DFT results

H2 adsorbed on amorphous SiO2 with 4.1 OH per nm², carrying the product of O-H* + Mo(C6H6)2 → O-Mo(C6H6)(C6H6·H)* (1.45 nm² supercell) was studied in r2SCAN+rVV10 (remark: one patch of a glass that a learned potential made; the precursor's own reaction is doubtful; the slab has a lower form), where its shortest distance from the molecule's H to the surface's H equals 2.26 Å and its net Bader charge of the adsorbed molecule equals 0.00 e.